Computed values

Crystal, Space group, Case, Theory, Density of states N(E) averaged over approximately EF ± 0.4 eV [states/eV per atom]
Zr5Te4, "I4/m, No. 87", "N incorporated on the Te sublattice (NTe), 1 out of 12", vdW-DF-C09, 0.672